Calculations on 2H-MoTe2 (P63/mmc) doped on the Te site to F/(F + Te) = 6.25% (1.6×10²¹ cm⁻³) (bulk layered crystal, periodic array of neutral dopants, at the undoped r2SCAN+rVV10 lattice, site symmetry 3m) with r2SCAN+rVV10 (remark: not checked against measurements; another form is close in energy, and other methods may prefer it) yield a lattice strain perpendicular to c if the cell were freed of -1.314 %, a linear lattice strain per dopant density of -4.85 Å³ and a theoretical change in the band gap from the dopants' lattice strain alone of 0.048 eV.